Computed values

trigonal ordered Sn0.5Si0.5O2 (P321, No. 150) / rigid-ion Morse (force field) / maximum phonon frequency at Γ (simulation cell): 1047 cm-1
cubic ordered CdTe0.25S0.75 (P-43m, No. 215) / Stillinger-Weber (force field) / maximum phonon frequency at Γ (simulation cell): 366.3 cm-1 / energy of mixing ΔE_mix (reference states: CdTe and CdS, both in space group F-43m): 33.92 meV per atom
In2Al2P3As (Cm) / DFT (PBEsol) / maximum phonon frequency at Γ (simulation cell): 426.8 cm-1
monoclinic Ge2BiSbS5 (Cm, No. 8) / PET-OMat-S (machine-learned potential) / maximum phonon frequency at Γ (simulation cell): 280.5 cm-1
tetragonal SnRb2BrCl5 (I4mm, No. 107) / SevenNet-l3i5 (machine-learned potential) / maximum phonon frequency at Γ (simulation cell): 278.5 cm-1 / energy of mixing ΔE_mix (reference states: Rb2SnBr6 and Rb2SnCl6, both in space group Fm-3m): 2.468 meV per atom
tetragonal ordered Hf0.25Ti0.75O2 (I-42m, No. 121) / DFT (PBEsol) / maximum phonon frequency at Γ (simulation cell): 788.6 cm-1
ordered GaTe0.5S0.5, free-standing 2D crystal / r2SCAN meta-GGA / maximum phonon frequency at Γ (simulation cell): 319.0 cm-1
tetragonal Al2RuNi (P4/mmm, No. 123) / PET-OMat-S (machine-learned potential) / maximum phonon frequency at Γ (simulation cell): 398.8 cm-1
3C-SiC (F-43m, No. 216) / DFT-LDA / maximum phonon frequency at Γ (simulation cell): 834.1 cm-1
tetragonal ordered Al0.5Ga0.5P (P-4m2, No. 115) / GFN1-xTB (tight binding) / maximum phonon frequency at Γ (simulation cell): 368.5 cm-1 / energy of mixing ΔE_mix (reference states: GaP and AlP, both in space group F-43m): -46.38 meV per atom
Na2Ag2STe (P4mm) / PET-MAD-S 1.6 (machine-learned potential) / maximum phonon frequency at Γ (simulation cell): 202.8 cm-1
cubic ordered Si0.875Ge0.125 (P-43m, No. 215) / Tersoff (force field) / maximum phonon frequency at Γ (simulation cell): 527.3 cm-1 / mixing enthalpy (reference states: Ge and Si, both in space group Fd-3m): 3.062 meV per atom
rhombohedral Ca2F3Br (R3m, No. 160) / DFT (PBEsol) / maximum phonon frequency at Γ (simulation cell): 377.3 cm-1
tetragonal ZrSi4GeN8 (I-4, No. 82) / PET-MAD-S 1.6 (machine-learned potential) / maximum phonon frequency at Γ (simulation cell): 965.6 cm-1
ZnCuF4 (I4/mcm) / DFT (PBE) / maximum phonon frequency at Γ (simulation cell): 492.9 cm-1 / maximum site-projected spin moment: 0.708 μB
trigonal PbSr2Cs3Cl9 (P-3m1, No. 164) / PET-OMAD-S (machine-learned potential) / maximum phonon frequency at Γ (simulation cell): 268.8 cm-1
Zn3CdTe4 (P-43m) / bond-order (force field) / maximum phonon frequency at Γ (simulation cell): 237.0 cm-1 / energy of mixing ΔE_mix (reference states: ZnTe and CdTe, both in space group F-43m): 3.573 meV per atom
Sn2Si3Ge11 (Pm) / GFN1-xTB (tight binding) / maximum phonon frequency at Γ (simulation cell): 383.2 cm-1 / energy of mixing ΔE_mix (reference states: Sn5Ge11 and Si5Ge11, both in space group Pm): 10.91 meV per atom
tetragonal Hf2PbBaO6 (I4mm, No. 107) / DFT (PBEsol) / maximum phonon frequency at Γ (simulation cell): 813.5 cm-1
cubic Ag3LiCl4 (Pm-3m, No. 221) / DFT (PBEsol) / maximum phonon frequency at Γ (simulation cell): 198.5 cm-1 / energy of mixing ΔE_mix (reference states: LiCl and AgCl, both in space group Fm-3m): 16.02 meV per atom
GaAlSbAs (R3m) / DFT-LDA / maximum phonon frequency at Γ (simulation cell): 338.5 cm-1
rhombohedral AlMnBi2O6 (R3, No. 146) / PET-OMat-S (machine-learned potential) / maximum phonon frequency at Γ (simulation cell): 593.1 cm-1
cubic ordered Cs0.5Rb0.5SbO3 (Fm-3m, No. 225) / r2SCAN meta-GGA / maximum phonon frequency at Γ (simulation cell): 690.4 cm-1 / energy of mixing ΔE_mix (reference states: CsSbO3 and RbSbO3, both in space group Pm-3m): 9.379 meV per atom
cubic Zn3Li2Te4 (P-43m, No. 215) / DFT (PBEsol) / maximum phonon frequency at Γ (simulation cell): 354.7 cm-1
monoclinic ordered Sn0.5Si0.5C (Cm, No. 8) / DFT (PBE) / maximum phonon frequency at Γ (simulation cell): 803.0 cm-1
tetragonal ordered Si0.75Ge0.25 (P-4m2, No. 115) / DFT (PBE) / maximum phonon frequency at Γ (simulation cell): 482.7 cm-1 / mixing enthalpy (reference states: Si and Ge, both in space group Fd-3m): 16.01 meV per atom
InGa2AlP4 (Pm) / PET-OMAD-S (machine-learned potential) / maximum phonon frequency at Γ (simulation cell): 420.5 cm-1 / energy of mixing ΔE_mix (reference states: Ga3AlP4 and In3AlP4, both in space group Amm2): 15.61 meV per atom
orthorhombic AgK2P (Cmcm, No. 63) / DFT (PBEsol) / maximum phonon frequency at Γ (simulation cell): 301.8 cm-1
3C-GaP / PET-MAD-S 1.6 (machine-learned potential) / maximum phonon frequency at Γ (simulation cell): 356.4 cm-1
rhombohedral BiAgO2 (R-3m, No. 166) / r2SCAN meta-GGA / maximum phonon frequency at Γ (simulation cell): 552.0 cm-1
Hg4Zn2S3Te3 (Pm) / PET-OMAD-S (machine-learned potential) / maximum phonon frequency at Γ (simulation cell): 283.2 cm-1
orthorhombic Re2LaSiC (Cmcm, No. 63) / PET-OMat-S (machine-learned potential) / maximum phonon frequency at Γ (simulation cell): 775.6 cm-1